{"formula": "hexagonal La2O3", "sg": "P-3m1", "case": "F on O's site next to Zr on La's site, charge +2, on the O site with 6 La at 2.73 Å", "xc": "r2SCAN meta-GGA", "mean Bader charge on 2 O atoms at 3.3 Å from the defect centre [e]": -1.35, "Bader charge of one O atom 3.5 Å from the defect center [e]": -1.35, "Bader charge of one O atom 3.6 Å from the defect center [e]": -1.36, "Bader charge of one La atom 4.0 Å from the defect center [e]": 2.09, "Bader charge of one O atom 4.2 Å from the defect center [e]": -1.36, "Bader charge of one La atom 4.2 Å from the defect center [e]": 2.10}
{"formula": "ZrB2", "sg": "P6/mmm", "case": "In on B's site", "xc": "r2SCAN meta-GGA", "remark": "not checked against measurements; may not be converged with the cell's size", "dissolution energy of In with elemental bulk In and B as reference states [eV]": 6.62}
{"formula": "non-crystalline Si3N4 with surface concentrations [NH2] = 4.3 nm⁻² and [NH] = 4.3 nm⁻²", "case": "etch step (*N)2(*NH)SiF + HF(g) → (*N)(*NH)SiF2 + *NH (HF breaking the Si-N back bond (to *N)), cleavage of the 1.78 Å bond of the Si initially coordinated by F at 1.61 Å and N at 1.70, 1.78 and 1.82 Å, cell area 1.16 nm²", "xc": "RPBE//r2SCAN+rVV10", "remark": "not checked against measurements; a proton is already shared or passed in the adsorbed state; one patch of a glass that a learned potential made; one site of one small amorphous model; the surface is metastable, as it has a lower form", "energy of adsorption before reaction (negative = favourable) [eV]": -0.40}
{"formula": "titanium trialuminide (TiAl3)", "sg": "I4/mmm, no. 139", "case": "potassium diffusion via vacancies, substitutional on the Al site, paired with V_Al", "xc": "r2SCAN meta-GGA", "K magnetic moment at the saddle point [μ_B]": 0, "transition-state relaxation volume [Å^3]": 17.2, "shortest K-Ti interatomic distance at the saddle point [Å]": 2.82, "shortest K-Al interatomic distance at the saddle point [Å]": 2.82}
{"formula": "splitting of surface-bound MoI4 into adsorbed MoI3 and one iodine adatom on the silicon-terminated (112) face of tetragonal MoSi2 precovered with 8.1 chlorine atoms per square nanometer", "case": "cell cross-section 1.24 nm^2", "xc": "harmonic transition-state theory on rev-vdW-DF2", "remark": "this method missed its lab check on clean surfaces' barriers; the surface itself rearranges; it may split as it lands; the layer has a lower arrangement that the search missed; the layer rearranges into a higher form than its reference, and a lower one may exist; may include a further rebuilding of the surface; no saddle, and the path may rise further; may be too fast, as any rise to the separated fragments isn't counted", "base-10 logarithm of the forward reaction rate constant in s⁻¹ at 200 °C": -7.8, "base-10 logarithm of the forward reaction rate constant in s⁻¹ at 300 °C": -4.4, "base-10 logarithm of the forward reaction rate constant in s⁻¹ at 400 °C": -2.0}
{"formula": "pristine C54 TiSi2(001)", "case": "surface Si atom (bonded to 2 Si and 4 Ti, and to Ge of the adsorbate; level with the adsorbate-free surface's top heavy atom; one of 2 alike) beside reacted GeCl4 (split into Ge (on Si) and 4 × Cl (on Ti)), adsorption density 0.64 nm⁻²", "xc": "r2SCAN+rVV10", "remark": "the thin slab distorts; the surface is metastable, as it has a lower form; other products may be lower", "lower end of the Si–Si bond-length range [Å]": 2.52, "length of the longest silicon–silicon bond [Å]": 2.59, "min. Si-Ti bond distance [Å]": 2.59, "d_max(Si–Ti) [Å]": 2.93, "substrate–adsorbate bond distance d(Si–Ge) [Å]": 2.48}
{"formula": "(111) face of bare nickel", "case": "ordered monolayer of the carboxylic acid C7H5F9O2 (R-COOH → RCOO* + ½ H2, R = 1H,1H,2H,2H-perfluorohexyl), surface density 2.75 molecules per nm², 1 in each cell", "xc": "rev-vdW-DF2", "remark": "not checked against measurements; uncertain by about 0.2 μB", "coating-induced spin moment change of the ferromagnetic slab [μB per molecule]": 0.0}
{"formula": "zinc blende boron phosphide", "case": "Ti_i center, q = +1, 3 unpaired spins, without phonon-carrier scattering", "xc": "HSE06 (partly with r2SCAN force constants) + T-matrix and Boltzmann transport", "remark": "the same calculation in r2SCAN missed its lab check on dopants that give free carriers; leaves out scattering by the defect's spin or reorientation", "number density of defects degrading the 300 K lattice thermal conductivity by 10% [per cm³]": 3.5e+18, "number density of defects degrading the 300 K lattice thermal conductivity by 50% [per cm³]": 4.7e+19}
{"formula": "single Mg adatom at a close-packed step on the V(110) surface", "xc": "DFT (PBEsol)", "closest V contact distance at the base of the step [Å]": 2.76, "Bader atomic charge at the step foot [e]": 1.05, "Hirshfeld spin moment, absolute value, at the step's foot [μ_B]": 0.00}
{"formula": "amorphous HfO2 with 6.7 OH per nm²", "case": "band of the Hf-Cl stretch of Cl bonded to Hf (mixed with the antisymmetric Hf-O stretch of OH bonded to two Hf; 2 modes per cell) at the reacting site before the step O-HfCl3* + H2O → O-HfCl2(OH)* + HCl (earlier: HfCl4 binds at O-H and loses Cl as HCl), 1.2 nm² cell", "xc": "DFT (PBEsol)", "remark": "not checked against measurements; one small patch, and a learned potential made the glass; less sure, as it couples to atoms that were held", "infrared intensity per cell for polarization perpendicular to the surface [km/mol]": 40}
{"formula": "C on O's site with added H near the interface of amorphous Al2O3 on β-Ga2O3(-201)", "case": "β-Ga2O3, 3.4 Å from interface 1", "xc": "HSE06 hybrid DFT", "remark": "one site in one model", "net magnetic moment (spin only) in charge state -1 [μ_B]": 0.00}
{"formula": "amorphous In-Zn oxide (In:Zn = 1:3)", "case": "O atom (bonded to 4 Zn at 1.93 to 2.00 Å), defect-free, quenched sample 7", "xc": "r2SCAN meta-GGA", "remark": "such values missed their lab check; a learned potential made the glass", "electric quadrupole coupling constant C_Q of the O-17 nucleus [MHz]": -1.59, "η (EFG)": 0.39}
{"formula": "amorphous GeS2", "case": "reaction Ge-S + H2S → Ge-SH + H-S of one molecule with one Ge-S bond, at one 2.26 Å bond picked as typical, with the attacked Ge bonded to 4 S, and the leaving S to 2 Ge at an angle of 82° to the bond", "xc": "rev-vdW-DF2 on r2SCAN+rVV10 geometries", "remark": "barely checked against measurements; a learned potential made the glass; probably about 0.2 eV too low, to judge by coupled cluster on molecules", "barrier height ΔE‡ relative to the infinitely separated molecule and glass [eV]": 1.06, "energy barrier relative to the most stable pre-reaction complex at the bond [eV]": 0.40}
{"formula": "monoclinic zirconia", "sg": "P21/c, no. 14", "case": "N_i center, overall spin moment 1 μB when the defect charge is +2, 0 μB when it is +1", "xc": "r2SCAN meta-GGA", "remark": "such energies were too low in their lab check", "photon energy of vertical emission on electron capture at charge +2, if radiative [eV]": 0.90}
{"formula": "aqueous conversion of [In(C3H4N2)2(OH)(H2O)3]²⁺ (octahedral, singlet, ligand bound by 2 ring N, protonated at ring N ×2) to [In(C3H4N2)2(OH)(H2O)4]²⁺ (pentagonal bipyramidal, singlet, ligand bound by 2 ring N, protonated at ring N ×2)", "case": "balanced by liquid water; ligand, in any protonation state: imidazole", "xc": "LC-ωPBE-D3(BJ)/SMD//B3LYP-D4 with no outer waters", "remark": "not checked against measurements", "standard Gibbs energy change (ΔG°, 25 °C) [kJ/mol]": 31.6}
{"formula": "gaseous Ti(OMe)3(NHMe2)", "case": "name: (dimethylamine)trimethoxotitanium", "xc": "ωB97M-V//ωB97X-D3(BJ)", "remark": "not checked against measurements", "adiabatic ionisation potential (AIP) [eV]": 4.95}
{"formula": "TiTaN2", "sg": "I41/amd, no. 141", "case": "added Sn atom, ordered alloy, occupying one N site after displacing its N atom", "xc": "r2SCAN meta-GGA", "Sn Bader charge [e]": -0.78, "Sn magnetic moment [μ_B]": 0, "trace of the relaxation volume tensor [Å^3]": 33.5, "closest Sn-Ti contact [Å]": 2.43, "closest Sn-Ta contact [Å]": 2.52, "closest Sn-N contact [Å]": 2.57}
{"formula": "4H-SiC", "sg": "P63mc", "case": "Cl on C's site next to P on C's site, 4H polytype, charge -1, spin 1/2, on the hexagonal site of C and the quasi-cubic site of C, about C1 symmetry, nucleus: C with 4 Si at 1.87 to 1.89 Å, 4.42 Å from the atom with the most spin", "xc": "HSE06 hybrid DFT", "remark": "probably depends on the cell's size", "isotropic HFCC for ¹³C [MHz]": 21.9, "dipolar ¹³C hyperfine coupling constant T (A∥ = a_iso + 2T) [MHz]": 1.41, "Voronoi spin population of the atom [electrons]": 0.015, "PAW-sphere s spin population of the atom [electrons]": 0.003, "site-projected net spin of p character (PAW sphere) [electrons]": 0.007}
{"formula": "(2×1) Si0.5Ge0.5(100) with one chlorine atom chemisorbed on each atom of the surface dimers", "case": "etch step (*Si)GeCl3 → *SiCl + GeCl2(g) (GeCl2 leaving; once the site has reacted with 2 Cl2), at the Ge that starts bonded to Cl at 2.18, Cl at 2.18, Cl at 2.20, Cl at 2.77 and Si at 2.53 Å, whose 2.18 Å bond breaks, whose 2.53 Å bond breaks, 1.22 nm² cell", "xc": "HSE06-D3(BJ)//r2SCAN+rVV10", "remark": "not checked against measurements; includes the strain of a crowded layer; may include the relief of strain in an etched pit; one random arrangement of the alloy; other bonds change too", "ΔE_rxn to the adsorbed (pre-desorption) products [eV]": -0.57}
{"formula": "the reaction Ir(EtCp)(chd)* → Ir(EtCp)* + chd* on Ir(111) precovered with 5.0 O per nm²", "case": "1.61 nm² cell, chd: 1,3-cyclohexadiene", "xc": "rev-vdW-DF2", "remark": "this method missed its lab check on clean surfaces' barriers; the path may rise further; any barrier to entering the layer is left out; only an estimate, as no saddle converged", "transition-state energy relative to the gas-phase reactant [eV]": -1.24}
{"formula": "interstitial O near the interface of Al2O3 on Ga-terminated GaAs(001)", "case": "0.7 Å into the GaAs from interface 2, the lower cation-terminated (001) face of GaAs against Al2O3, bonded to 4 Al at charge 0, bonded to 2 Al at charge -2", "xc": "HSE06 hybrid DFT", "remark": "one site in one model; the defect moves or rebonds away from this site", "net magnetic moment (spin only) in charge state 0 [μ_B]": 0.00, "d(O–Al), shortest bond of the O atom, q = 0 [Å]": 1.790, "IAO partial charge on O (charge state 0) [e]": -0.87}
{"formula": "Ge–Ge bond-breaking reaction between water and Ge(GeH3)3-GeH3 (a cluster representing germanium) under aqueous conditions with H3PO4 as the assisting species", "case": "explicit solvation by 3 extra waters, 1 molar etchant, direct channel, not via an adduct", "xc": "r2SCAN-D4/SMD//B3LYP-D4", "remark": "this method missed its lab check; the change with temperature is unreliable; ωB97M-V's barriers for Ge and SiGe are far above those from measured etch rates", "log10 k (Eyring, per bond, k in s⁻¹, 80 °C, 1 M etchant)": -15.6, "log10 k (Eyring, per bond, k in s⁻¹, 160 °C, 1 M etchant)": -12.1}
{"formula": "gaseous CH2FCHF", "case": "name: 1,2-difluoroethyl radical", "xc": "binary-encounter-Bethe (BEB) theory on G0W0 levels//ωB97X-D3(BJ)", "remark": "not checked against measurements", "electron energy at the ionization cross section maximum [eV]": 98}
{"formula": "H3O⁺-assisted Ge–O cleavage by aqueous HF in Ge(OH)3-OSiH3 (a cluster model of oxidized SiGe)", "case": "3 additional explicit water molecules, 1 M preassociated etchant, associative pathway", "xc": "ωB97M-V/SMD//B3LYP-D4", "remark": "this method missed its lab check", "ΔG(separated reactants → reactant complex) at 25 °C [kJ/mol]": 25.2}
{"formula": "hydrogenated a-SiC containing 42 atom % H (Si40C44H60 supercell)", "case": "reaction Si-C + HBr → Si-Br + H-C of one molecule with one Si-C bond, for one 1.9 Å bond chosen for a low-energy transition state, attacked Si bonded to 4 C, leaving C bonded to 4 Si at 84°, 104° and 136° to that bond", "xc": "r2SCAN+rVV10", "remark": "this method missed its lab check on reaction energies; the glass is a bond-switching model", "Gibbs free energy of reaction at 25 °C with each gas at 1 bar [eV]": 0.89, "Gibbs free energy of reaction at 400 °C with each gas at 1 bar [eV]": 1.51, "Gibbs free energy of reaction at 900 °C with each gas at 1 bar [eV]": 2.30}
{"formula": "amorphous Ga-Zn oxide (Ga:Zn = 5:1)", "case": "Ga atom (neighbours O at 1.88, 1.89, 1.93 and 1.98 Å; H at 1.68 Å; nearest metal Ga at 2.78 Å; 1.68 Å from the defect) at interstitial H (charge -1; as H on metal; nearest metals Ga at 1.7 Å, Ga at 1.8 Å, Ga at 2.8 Å, Ga at 3.0 Å and Ga at 3.6 Å)", "xc": "r2SCAN meta-GGA", "remark": "not checked against measurements; a learned potential made the glass; usually not the lowest form at this charge; includes a lasting rearrangement of the glass; without the cell's charged background, about 0.2 eV higher per unit of positive charge; with the core hole its sign may differ", "initial-state Ga 1s core-level binding energy shift relative to the Ga average in the defect-free film [eV]": -0.18, "initial-state Ga 1s core-level shift (CLS) from the same atom's binding energy in the pristine structure [eV]": -0.05}
{"formula": "V_O near the a-ZrO2/a-Al2O3 interface", "case": "d = 2.0 Å into a-ZrO2 from interface 1, 3 Zr nearest neighbors, E_F − E_V(a-ZrO2) = 0, O2-molecule chemical potential", "xc": "HSE06 hybrid DFT", "remark": "one site in one model; the defect moves or rebonds away from this site; not converged with the cell's size; a lower structure may be missing; not checked against measurements", "E^f (q = +2) [eV]": -2.31}
{"formula": "a Si dangling bond (backed by two Si and one O) near the interface of HfSiO4 on Si(001)", "case": "0.6 Å into the Si from interface 2, the lower (001) face of Si against HfSiO4, total charge -1, reaction: Si-H + H in a bond of the channel → bare Si + H2", "xc": "HISS", "remark": "one path at one site in one model; the bonds that change differ from those named; the same calculation in HSE06 missed its lab check", "E_a,fwd [eV]": 1.50, "E_a,rev [eV]": 0.60, "ΔE_rxn [eV]": 0.90}
{"formula": "gaseous WBr", "case": "name: tungsten monobromide", "xc": "binary-encounter-Bethe (BEB) theory on G0W0 levels//ωB97X-D3(BJ)", "remark": "not checked against measurements", "total electron ionization (EI) cross-section maximum [Å²]": 11.7, "electron energy at the ionization cross section maximum [eV]": 56}
{"formula": "amorphous multicomponent oxide with In, Ga and Zn cations in a mole ratio of 5:1:3", "case": "O atom (neighbours Zn at 1.91 Å (which has 4 O), Zn at 1.97 Å (4 O), In at 2.20 Å (4 O), In at 2.33 Å (4 O); 2.63 Å from the defect) at an O vacancy with one H 2.5 Å away (charge -1; as H on metal; the missing O was bonded to 3 In and 1 Zn; the metals nearest to the vacant site are In at 1.6 Å, In at 1.8 Å, Zn at 2.7 Å, In at 2.7 Å and In at 3.3 Å)", "xc": "LAK on r2SCAN geometries", "remark": "such values missed their lab check; a learned potential made the glass; metals trap two of the electrons, and in HSE06 such forms are almost never as stable as charge +1", "electric quadrupole coupling constant C_Q of the O-17 nucleus [MHz]": 2.70, "η (EFG)": 0.63}
{"formula": "tetragonal (P42/nmc) HfO2 with Lu on 6.25% of the cation sites and compensating vacancies on 1.56% of the O sites", "case": "clamped to the polar phase's (001) plane at -2% biaxial strain, in its own lowest orientation, one quasi-random Hf30Lu2O63 cell", "xc": "r2SCAN+rVV10", "remark": "not checked against measurements", "mean electronic dielectric constant": 4.74}
{"formula": "surface step CHCHCCH* + O* → CHCCHC* + OH* on the (100) face of rhodium", "xc": "r2SCAN+rVV10//rev-vdW-DF2", "remark": "the same calculation in rev-vdW-DF2 missed its lab check", "activation energy relative to the separately adsorbed reactants [eV]": 1.30}